{"formula": "nonpolar orthorhombic Pbcn polymorph of HfO2 at cation fractions of 3.12% Sc and 3.12% P", "case": "cell and ions relaxed to zero stress, single Hf30ScPO64 SQS cell", "xc": "r2SCAN+rVV10", "ECN(O)": 2.8, "mean bond length around O [Å]": 2.042}